At the r²SCAN+rVV10 level, trigonal Mg4In14Sb17 (space group No. 156) shows a magnetic moment per atom of 0.00 μB per atom.
According to r²SCANh, NaFe4In2SbO12 (space group Pmma) has a magnetic moment per atom of 0.00 μB per atom.
According to DFT (r2SCAN), tetragonal Ti5Cu8Ga3 (space group No. 123) (remark: the magnetic order is undecided) has a magnetic moment per atom of 0.00 μB per atom.
According to DFT (r2SCAN), orthorhombic TiFeAl (space group No. 74) has a magnetic moment per atom of 0.37 μB per atom.